DFT results

At the PBEsol ΔSCF on r2SCAN+rVV10 geometries level, a surface Ir atom (bonded to H and 9 Ir, and to Si of the adsorbate; 1.1 Å below the adsorbate-free surface's top heavy atom; one of 3 alike) beside reacted trisilylamine (split into H4NSi3 (on Ir and O) and 5 × H (on Ir)) on O-covered Ir(111) (0.25 ML, fcc sites, 2×2) (coverage 0.98 per nm²) (remark: its lab check passed, but had no case like this; other products may be lower) shows a core-level Ir 4f7/2 binding energy (from the Fermi level, calibrated to one measured line) of 60.68 eV and a core-level Ir 4f7/2 binding-energy shift (relative to the substrate's own line) of -0.13 eV.